DFT results

AgCuNiIn (P4/mmm, No. 123), 1 + 1 superlattice | MACE-MPA-0 (machine-learned potential) | isotropic shear modulus μ (Hill approximation) 28.57 GPa | VRH-averaged elastic modulus E 78.64 GPa | elastic modulus C11 161.8 GPa | elastic modulus C12 56.36 GPa | elastic modulus C13 103.1 GPa | elastic modulus C33 108.1 GPa
simple hexagonal Sn | PBEsol | density of electronic states g(E) within roughly 0.4 eV on either side of the Fermi level 0.490 states/eV per atom
Ba2F2BrCl (P4mm, No. 99), 1 + 1 superlattice | PBEsol | formation energy per atom -3.28 eV/atom
GaAlAsP (P-4m2, No. 115), 2 + 2 superlattice | PBEsol | calculated density 3.909 g cm⁻³ | average nearest-neighbor distance 2.401 Å | lattice parameter a 3.936 Å | lattice constant c 11.11 Å | mean interatomic distance between phosphorus and its 4 nearest neighbouring atoms 2.380 Å | mean interatomic distance between arsenic and its 4 nearest neighbouring atoms 2.438 Å
WMoCo6 (P-6m2, No. 187) | RPBE | V/N 11.8 Å³ per atom
GaS, two-dimensional structure, two layers, turned 180°, S over S | HSEsol | theoretical min. direct gap 3.259 eV
NaLiZn3Te4 (P-43m), 1 + 1 superlattice | PBE | conduction-band effective mass 0.10 mₑ
Be2Br3Cl (Cm) | rev-vdW-DF2 | formation energy per atom -1.33 eV/atom
CoAg (P-6m2) | PET-OMat-S (machine-learned potential) | V/N 14.6 Å³ per atom
Ti2CuRuNi2Al2 (P4mm), 2 + 2 superlattice | PBE | formation energy per atom -0.50 eV/atom
LiLaCdSb2 (Pmmm, No. 47) | r2SCAN | calculated density 6.329 g cm⁻³ | average nearest-neighbor distance 3.030 Å | lattice parameter a 4.332 Å | b-axis lattice constant 4.364 Å | lattice constant c 6.965 Å | mean interatomic distance between antimony and its 5 nearest neighbouring atoms 2.952 Å
cubic perovskite CsGeBr3 | PBEsol | conduction-band effective mass 0.07 mₑ
CoIr (P-3m1), 3 + 3 superlattice | PBE | density of electronic states g(E) within roughly 0.4 eV on either side of the Fermi level 1.225 states/eV per atom | spin polarization P close to the Fermi level -32.51 % | largest local spin magnetic moment μ_spin 1.780 μB | isotropically averaged Drude plasma energy 6.693 eV | in-plane Drude plasma frequency 7.279 eV | intraband plasma frequency ωp (E ∥ c) 5.330 eV
SnTiSe4 (I-4) | SevenNet-0+D3(BJ) (machine-learned potential) (remark: doubtful: it relaxed to a cell whose proportions differ from the given one's by over 8%) | V/N 26.6 Å³ per atom
CuAu-I GaAlAs2 | PBEsol (remark: doubtful) | conduction-band effective mass 0.08 mₑ
Ti4Ta2AlCrC4 (P-6m2, No. 187), 1 + 1 superlattice | WC | magnetic moment 0.21 μB/atom
LaScNb2O8 (Cm) | PBEsol | calculated density 5.193 g cm⁻³ | average nearest-neighbor distance 1.964 Å | lattice parameter a 14.92 Å | b-axis lattice constant 3.880 Å | lattice constant c 5.514 Å | interaxial angle β in the conventional cell 94.36 °
ScAlN2 (C2/m, No. 12) | PBEsol | lattice parameter a 10.03 Å | b-axis lattice constant 3.024 Å | lattice constant c 5.265 Å | calculated density 4.212 g cm⁻³ | average nearest-neighbor distance 2.094 Å | interaxial angle β in the conventional cell 99.47 °
BiSbTe3, two-dimensional structure, two layers, turned 180°, Te over Sb | HSE06 (remark: doubtful) | CBM depth below vacuum 4.23 eV
Co2PdPtNi2 (P3m1, No. 156), 2 + 2 superlattice | r2SCAN | density of electronic states g(E) within roughly 0.4 eV on either side of the Fermi level 0.991 states/eV per atom | spin polarization P close to the Fermi level -70.95 % | largest local spin magnetic moment μ_spin 2.116 μB
Cd2MgZnS2Se2 (P3m1), 2 + 2 superlattice | PBEsol | V/N 24.5 Å³ per atom
HfNbCN (P3m1, No. 156) | LDA | formation energy per atom -1.32 eV/atom
Bi2SeTe2, sheet, two layers, parallel, Te over Bi | HSEsol | theoretical bandgap energy 0.95 eV
TiAlW4 (Cmme), 2 + 2 superlattice | vdW-DF-cx | density of electronic states g(E) within roughly 0.4 eV on either side of the Fermi level 0.709 states/eV per atom